Simulation summary

(2×2)-O_fcc/Ir(111) at θ_O = 0.25, reacted MoCl5 (split into Cl4Mo (on Ir and O) and Cl (on Ir)), coverage = 0.98/nm2
functional: r2SCAN on r2SCAN+rVV10 geometries
remark: other products may be lower
adsorbate-modified work function: 6.17 eV

bare θ-TaN(0001), ending in Ta, reacted iPrOH (split into C3H7O (on Ta) and H (on Ta)), coverage = 1.12/nm2
functional: r2SCAN on r2SCAN+rVV10 geometries
remark: the surface is metastable, as it has a lower form; other products may be lower
adsorbate-modified work function: 4.03 eV

clean Pd(111) surface, intact adsorbed RuO4, coverage = 0.95/nm2
functional: r2SCAN on r2SCAN+rVV10 geometries
adsorbate-modified work function: 5.94 eV

clean W(110) surface, intact adsorbed GaEt3, coverage = 0.88/nm2
functional: r2SCAN on r2SCAN+rVV10 geometries
remark: at best metastable, as a reacted form is lower
adsorbate-modified work function: 3.97 eV

bare Mo(110), intact adsorbed SiH3Cl, coverage 0.89 per nm²
functional: r2SCAN on r2SCAN+rVV10 geometries
remark: at best metastable, as a reacted form is lower
adsorbate-modified work function: 4.80 eV

clean Cu(111) surface, adsorbed product of the step AlMe3 → AlMe2* + Me*, coverage = 1.14/nm2
functional: r2SCAN on r2SCAN+rVV10 geometries
remark: the product may have lower forms
adsorbate-modified work function: 4.46 eV